formula; symmetry; method; mean polar phonon frequency [cm-1]
Li4FeSbO6; C2; derived from displacements and Berry phases for the dielectric response (r2SCAN+U); 227
KNa2BaFeTi3Si4O18; P1; derived from displacements and Berry phases for the dielectric response (r2SCAN+U); 210
double perovskite Pr2NiMnO6; -; derived from displacements and Berry phases for the dielectric response (r2SCAN+U); 230
Mg3MnTe4; P-4m2; derived from displacements and Berry phases for the dielectric response (r2SCAN); 222
rhombohedral BiFeO3; -; derived from displacements and Berry phases for the dielectric response (r2SCAN+U); 139
MnFeGaO4; Imma; derived from displacements and Berry phases for the dielectric response (r2SCAN+U); 342
clinopyroxene CaMnGe2O6; -; derived from displacements and Berry phases for the dielectric response (r2SCAN+U); 235